Simulation summary

harmonic transition-state theory on r²SCAN+rVV10//rev-vdW-DF2 gives the reaction Ru(acac)2(CO)2* + O* → Ru(acac)(CO)2* + CH3C(O)2CHC(CH3)O* on Ru(10-15) (acac: acetylacetonate) (remark: the same calculation in rev-vdW-DF2 missed its lab check on barriers; a much lower path may exist; DFT didn't follow the whole path) a log10 of the forward rate constant in s⁻¹ (200 °C, per site at unit coverages) of -2.8, a log10 of the forward rate constant in s⁻¹ (300 °C, per site at unit coverages) of -0.1, a log10 of the forward rate constant in s⁻¹ (400 °C, per site at unit coverages) of 1.8 and a log10 of the backward rate constant in s⁻¹ (300 °C, per site at unit coverages) of -18.0. harmonic transition-state theory on optB88-vdW//rev-vdW-DF2 gives the conversion of CuO(Me-amd) adsorbed on Cu(111) into surface-bound Cu(Me-amd) and one oxygen adatom (Me-amd: N,N'-dimethylacetamidinate) (remark: the same calculation in rev-vdW-DF2 missed its lab check on barriers) a log10 of the forward rate constant in s⁻¹ (200 °C) of 4.6, a log10 of the forward rate constant in s⁻¹ (300 °C) of 6.0, a log10 of the forward rate constant in s⁻¹ (400 °C) of 7.0 and a log10 of the backward rate constant in s⁻¹ (300 °C, per site at unit coverages) of 11.2. harmonic transition-state theory on r²SCAN+rVV10//rev-vdW-DF2 predicts that MoOCl4* + B* → MoOCl3* + BCl* over Mo(110) at an B precoverage of 23.2 per nm² (supercell area of 1.12 nm²) (remark: the same calculation in rev-vdW-DF2 missed its lab check on clean surfaces' barriers; an adsorbed state may be short-lived; the barrier may be too high, as the path starts above the reactants' lowest state; DFT didn't follow the whole path) has a log10 of the forward rate constant in s⁻¹ (200 °C, per site at unit coverages) of -2.4, a log10 of the forward rate constant in s⁻¹ (300 °C, per site at unit coverages) of 0.0 and a log10 of the forward rate constant in s⁻¹ (400 °C, per site at unit coverages) of 1.8. harmonic transition-state theory on RPBE//rev-vdW-DF2 predicts that AlH(Me-amd)* → AlH* + Me-amd* over Ni(111) (Me-amd: N,N'-dimethylacetamidinate) has a log10 of the forward rate constant in s⁻¹ (200 °C) of 12.8, a log10 of the forward rate constant in s⁻¹ (300 °C) of 13.1, a log10 of the forward rate constant in s⁻¹ (400 °C) of 13.1 and a log10 of the backward rate constant in s⁻¹ (300 °C, per site at unit coverages) of 11.7. harmonic transition-state theory on rev-vdW-DF2 gives the reaction SiHCl* → SiH* + Cl* on Si-terminated TiSi(210) (axes b < c < a) (remark: this method missed its lab check on barriers) a log10 of the forward rate constant in s⁻¹ (200 °C) of 12.2, a log10 of the forward rate constant in s⁻¹ (300 °C) of 12.3, a log10 of the forward rate constant in s⁻¹ (400 °C) of 12.3 and a log10 of the backward rate constant in s⁻¹ (300 °C, per site at unit coverages) of 11.9. harmonic transition-state theory on RPBE//rev-vdW-DF2 gives the dissociation of adsorbed SiH2OH into adsorbed SiH2 and adsorbed OH on the Ru/Si-terminated (110) surface of CsCl-type RuSi (remark: the saddle is mainly another motion than the bond's breaking) a log10 of the forward rate constant in s⁻¹ (200 °C) of -1.5, a log10 of the forward rate constant in s⁻¹ (300 °C) of 1.1, a log10 of the forward rate constant in s⁻¹ (400 °C) of 2.9 and a log10 of the backward rate constant in s⁻¹ (300 °C, per site at unit coverages) of 8.4. harmonic transition-state theory on rev-vdW-DF2 gives Ti(NH3)* → Ti(NH2)* + H* on N/Ti-terminated TiN(100) (remark: this method missed its lab check on barriers; the barrier may be too low, as DFT didn't follow the whole path) a log10 of the forward rate constant in s⁻¹ (200 °C) of 9.0, a log10 of the forward rate constant in s⁻¹ (300 °C) of 9.7, a log10 of the forward rate constant in s⁻¹ (400 °C) of 10.2 and a log10 of the backward rate constant in s⁻¹ (300 °C, per site at unit coverages) of 6.2. harmonic transition-state theory on r²SCAN+rVV10//rev-vdW-DF2 predicts that the reaction TiF4* + AlCl3* → AlCl3F* + TiF3* on Al-terminated Al3Ti(110) (remark: the same calculation in rev-vdW-DF2 missed its lab check on barriers) has a log10 of the forward rate constant in s⁻¹ (200 °C, per site at unit coverages) of 2.0, a log10 of the forward rate constant in s⁻¹ (300 °C, per site at unit coverages) of 3.9 and a log10 of the forward rate constant in s⁻¹ (400 °C, per site at unit coverages) of 5.2. harmonic transition-state theory on rev-vdW-DF2 gives Cl atom transfer from adsorbed CH3Cl to the Al-terminated θ-CuAl2(001) surface, leaving CH3* (remark: this method missed its lab check on barriers) a log10 of the forward rate constant in s⁻¹ (200 °C) of 8.9, a log10 of the forward rate constant in s⁻¹ (300 °C) of 9.7, a log10 of the forward rate constant in s⁻¹ (400 °C) of 10.2, a log10 of the backward rate constant in s⁻¹ (300 °C, per site at unit coverages) of -7.7 and a log10 of the reaction probability per collision from the gas (300 °C) of -2.2. harmonic transition-state theory on r²SCAN+rVV10//rev-vdW-DF2 predicts that loss of one F atom from adsorbed SiF4 to the surface, forming SiF3* and F*, on Si-terminated TiSi2 (C54) (111) (remark: the same calculation in rev-vdW-DF2 missed its lab check on barriers; DFT didn't follow the whole path) has a log10 of the forward rate constant in s⁻¹ (200 °C) of 3.0, a log10 of the forward rate constant in s⁻¹ (300 °C) of 4.5, a log10 of the forward rate constant in s⁻¹ (400 °C) of 5.6, a log10 of the backward rate constant in s⁻¹ (300 °C, per site at unit coverages) of 4.4 and a log10 of the reaction probability per collision from the gas (300 °C) of -8.6. harmonic transition-state theory on optB88-vdW//rev-vdW-DF2 gives the dissociation of CoO(acac)* into Co(acac)* and O* on Co(0001) (acac: acetylacetonate) (remark: the same calculation in rev-vdW-DF2 missed its lab check on barriers; the saddle has no imaginary mode on a rigid slab) a log10 of the forward rate constant in s⁻¹ (200 °C) of 7.9, a log10 of the forward rate constant in s⁻¹ (300 °C) of 8.7, a log10 of the forward rate constant in s⁻¹ (400 °C) of 9.2 and a log10 of the backward rate constant in s⁻¹ (300 °C, per site at unit coverages) of 10.8. harmonic transition-state theory on r²SCAN+rVV10//rev-vdW-DF2 predicts that the reaction Mo(CH3NCH2)(N(CH3)2)3* → Mo(N(CH3)2)3* + CH3NCH2* on Si-terminated tetragonal MoSi2(112) (remark: the same calculation in rev-vdW-DF2 missed its lab check on barriers; the saddle has no imaginary mode on a rigid slab; the surface itself rearranges) has a log10 of the forward rate constant in s⁻¹ (200 °C) of 6.6, a log10 of the forward rate constant in s⁻¹ (300 °C) of 7.6, a log10 of the forward rate constant in s⁻¹ (400 °C) of 8.3 and a log10 of the backward rate constant in s⁻¹ (300 °C, per site at unit coverages) of -10.1.